Simulation summary

chalcopyrite copper indium disulfide, (100)-plane biaxial strain: -2%
functional: GGA-PBE
strain energy: 4.097 meV atom⁻¹
half-trace of the in-plane stress tensor (compression negative): -1.465 GPa

cobalt monoboride [#62], (001)-plane biaxial strain: -2.25%
functional: GGA-PBEsol
strain energy: 13.49 meV atom⁻¹
half-trace of the in-plane stress tensor (compression negative): -13.15 GPa

ordered Sn0.2Si0.8C [#156], (11-20)-plane biaxial strain: +0.5%
functional: GFN1-xTB (tight binding)
strain energy: 0.792 meV atom⁻¹
half-trace of the in-plane stress tensor (compression negative): 2.166 GPa

titanium(IV) oxide [#227], (001)-plane biaxial strain: -2.4%
functional: PBE+U
strain energy: 5.044 meV atom⁻¹
half-trace of the in-plane stress tensor (compression negative): -1.299 GPa

CdZnSeTe [#160], (10-10)-plane biaxial strain: -2.4%
functional: GGA-PBE
strain energy: 8.617 meV atom⁻¹
half-trace of the in-plane stress tensor (compression negative): -1.922 GPa

h-boron nitride [#194], +1.5% axial strain in the [1-100] direction
functional: LDA
strain energy: 4.793 meV atom⁻¹
applied uniaxial stress (σ > 0 for tension): 12.89 GPa

HfPtSe4 [#10], (100)-plane biaxial strain: -2%
functional: PBE+D3(BJ)
strain energy: 6.490 meV atom⁻¹
half-trace of the in-plane stress tensor (compression negative): -2.250 GPa

MnFe3 [#123], (100) in-plane biaxial strain of +3%, no out-of-plane cell relaxation
functional: MEAM (force field)
strain energy: 21.67 meV atom⁻¹
half-trace of the in-plane stress tensor (compression negative): 9.099 GPa

beta-tridymite silicon(IV) oxide, +1.2% axial strain in the [11-20] direction
functional: r²SCAN
strain energy: 1.115 meV atom⁻¹
applied uniaxial stress (σ > 0 for tension): 1.926 GPa

CrNi3Tl2Se4 [P-4m2], -1% uniaxial strain along [001]
functional: SevenNet-0 (machine-learned potential)
remark: doubtful: it relaxed to a cell whose proportions differ from the given one's by over 8%
strain energy: 0.126 meV atom⁻¹
applied uniaxial stress (σ > 0 for tension): -0.191 GPa

1T-SnSSe, (0001)-plane biaxial strain: +1.2%
functional: PBEsol+D3(BJ)
strain energy: 2.453 meV atom⁻¹
half-trace of the in-plane stress tensor (compression negative): 1.481 GPa

zinc blende indium monophosphide, under +2.4% shear between [110] and [001]
functional: Vashishta (force field)
strain energy: 1.682 meV atom⁻¹
shear component of the stress tensor: 0.888 GPa